Computed values

| compound | symmetry | system | method | result | experiment |
|---|---|---|---|---|---|
| trigonal Hf1 Se6 Sn1 Zr1 | P312 | - | r²SCAN+D3(BJ) | lattice constant a 6.576 Å; lattice constant c 6.257 Å; density 6.111 g/cm³; mean distance to the nearest neighbour 2.683 Å; shortest distance from Zr to its first shell of neighbours 2.701 Å; longest distance from Zr to its first shell of neighbours 2.701 Å | - |
| cubic niobium monoxide | Pm-3m | pressurized to 5 GPa | r2SCAN meta-GGA | lattice constant a 4.191 Å; density 7.368 g/cm³; mean distance to the nearest neighbour 2.096 Å; shortest distance from O to its first shell of neighbours 2.096 Å; longest distance from O to its first shell of neighbours 2.096 Å; change in volume -1.829 % | NbO (cubic, Pm-3m) at ambient pressure: a = 4.211 Å, density 7.3 g/cm³ (theoretical density) |
| tetragonal Cd1 Cl1 F2 Tl1 | P4mm | - | rVV10 | lattice constant a 4.454 Å; lattice constant c 5.458 Å; density 5.986 g/cm³; mean distance to the nearest neighbour 2.434 Å; mean distance from Tl to its 4 nearest neighbours 2.854 Å | - |
| LiTiRhPb | F-43m | at 5 GPa | r2SCAN meta-GGA | lattice constant a 6.280 Å; density 9.785 g/cm³; mean distance to the nearest neighbour 2.719 Å; shortest distance from Li to its first shell of neighbours 2.719 Å; longest distance from Li to its first shell of neighbours 2.719 Å; change in volume -3.548 % | - |
| monoclinic Ag3 As2 O8 Sc1 | C2/m | +1% [010] uniaxial strain | r2SCAN meta-GGA | lattice constant a 9.048 Å; lattice constant b 5.792 Å; lattice constant c 7.187 Å; density 5.716 g/cm³; mean distance to the nearest neighbour 1.836 Å; shortest distance from Sc to its first shell of neighbours 2.098 Å | - |
| RbMgBi | P4/nmm | - | HSE06 hybrid DFT | lattice constant a 4.977 Å; lattice constant c 8.738 Å; density 4.891 g/cm³; mean distance to the nearest neighbour 3.260 Å; shortest distance from Rb to its first shell of neighbours 3.770 Å; longest distance from Rb to its first shell of neighbours 4.015 Å | - |
| fcc calcium | Fm-3m | +1.5% [111] uniaxial strain | r2SCAN meta-GGA | lattice constant a 5.587 Å; density 1.527 g/cm³; mean distance to the nearest neighbour 3.928 Å; shortest distance from Ca to its first shell of neighbours 3.928 Å; longest distance from Ca to its first shell of neighbours 3.973 Å; mean transverse strain -0.206 % | unstrained Ca (fc cubic, Fm-3m): density 1.55 g/cm³ (293 K); unstrained Ca (fcc, Fm-3m): a = 5.588 Å |
| rhombohedral Bi1 Br1 Sr2 | R-3m | - | HSE06 hybrid DFT | lattice constant a 4.864 Å; lattice constant c 22.46 Å; density 5.025 g/cm³; mean distance to the nearest neighbour 3.331 Å; mean distance from Br to its 6 nearest neighbours 3.471 Å | - |
| rhombohedral Hf3 S5 Se1 | R3 | - | r²SCAN+D3(BJ) | lattice constant a 6.320 Å; lattice constant c 17.87 Å; density 6.244 g/cm³; mean distance to the nearest neighbour 2.552 Å | - |
| Zr2TiAu | P42/mmc | - | r2SCAN meta-GGA | lattice constant a 5.387 Å; lattice constant c 5.373 Å; density 9.101 g/cm³; mean distance to the nearest neighbour 2.743 Å | - |
| Ga2Al3 | R-3m | - | r2SCAN meta-GGA | lattice constant a 2.902 Å; lattice constant c 33.74 Å; density 4.462 g/cm³; mean distance to the nearest neighbour 2.796 Å | - |
| tetragonal F2 Mn2 O1 Se2 Sr2 | I4/mmm | - | HSE06 hybrid DFT | lattice constant a 4.148 Å; lattice constant c 19.04 Å; density 5.038 g/cm³; mean distance to the nearest neighbour 2.426 Å | - |
| orthorhombic Ba2 Cd3 Ge4 Mg1 | C222 | (001) biaxial strain, ε = +1% | r2SCAN meta-GGA | lattice constant a 6.703 Å; lattice constant b 11.42 Å; lattice constant c 6.592 Å; density 6.100 g/cm³; mean distance to the nearest neighbour 2.872 Å; shortest distance from Mg to its first shell of neighbours 2.776 Å | - |
| rhombohedral Hg1 In1 P1 Te1 | R3m | - | r2SCAN meta-GGA | lattice constant a 4.345 Å; lattice constant c 22.08 Å; density 6.540 g/cm³; mean distance to the nearest neighbour 2.602 Å; shortest distance from P to its first shell of neighbours 2.483 Å; longest distance from P to its first shell of neighbours 2.610 Å | - |
| In2Al3GaAs4P2 | Cm | at 3 GPa | HSE06 hybrid DFT | lattice constant a 20.94 Å; lattice constant b 4.010 Å; lattice constant c 6.943 Å; density 4.478 g/cm³; mean distance to the nearest neighbour 2.435 Å; shortest distance from P to its first shell of neighbours 2.412 Å | - |
| orthorhombic Al1 In4 P3 Sb2 | Imm2 | pressurized to 4 GPa | HSE06 hybrid DFT | lattice constant a 4.200 Å; lattice constant b 4.228 Å; lattice constant c 29.76 Å; density 5.170 g/cm³; mean distance to the nearest neighbour 2.550 Å; shortest distance from Sb to its first shell of neighbours 2.594 Å | - |
| Nb2Pd3 | Immm | - | r2SCAN meta-GGA | lattice constant a 2.792 Å; lattice constant b 3.996 Å; lattice constant c 14.21 Å; density 10.58 g/cm³; mean distance to the nearest neighbour 2.771 Å; shortest distance from Nb to its first shell of neighbours 2.766 Å | - |
| CdO | R3m | - | r2SCAN meta-GGA | lattice constant a 3.618 Å; lattice constant c 25.87 Å; density 6.542 g/cm³; mean distance to the nearest neighbour 2.193 Å | CdO (rock-salt, Fm-3m): density 8.15 g/cm³ |
| orthorhombic Cs2 Na2 Te4 Ti1 | C222 | - | HSE06 hybrid DFT | lattice constant a 7.281 Å; lattice constant b 15.13 Å; lattice constant c 7.214 Å; density 3.636 g/cm³; mean distance to the nearest neighbour 3.014 Å | - |
| orthorhombic ordered ZnS<sub>0.4</sub>Se<sub>0.6</sub> | Imm2 | - | r2SCAN meta-GGA | lattice constant a 3.927 Å; lattice constant b 19.64 Å; lattice constant c 5.552 Å; density 4.870 g/cm³; mean distance to the nearest neighbour 2.371 Å; shortest distance from S to its first shell of neighbours 2.333 Å | - |
| LiNbO2 | P63/mmc | - | r2SCAN meta-GGA | lattice constant a 2.903 Å; lattice constant c 10.42 Å; density 5.760 g/cm³; mean distance to the nearest neighbour 2.116 Å | a = 2.906, c = 10.447 Å (hexagonal, X-ray powder diffraction) |
| trigonal As1 In6 P3 Sb2 | P3m1 | -0.5% [1-100] uniaxial strain | r2SCAN meta-GGA | lattice constant a 4.336 Å; lattice constant c 21.42 Å; density 5.219 g/cm³; mean distance to the nearest neighbour 2.613 Å; shortest distance from In to its first shell of neighbours 2.551 Å; longest distance from In to its first shell of neighbours 2.830 Å | - |
| AgBO2 | I-42d | - | r2SCAN meta-GGA | lattice constant a 4.671 Å; lattice constant c 6.761 Å; density 6.785 g/cm³; mean distance to the nearest neighbour 1.725 Å | - |
| tetragonal In3 Na1 P2 Te2 | P-4m2 | - | HSE06 hybrid DFT | lattice constant a 4.310 Å; lattice constant c 13.50 Å; density 4.532 g/cm³; mean distance to the nearest neighbour 2.689 Å; shortest distance from Te to its first shell of neighbours 2.774 Å; longest distance from Te to its first shell of neighbours 3.049 Å | - |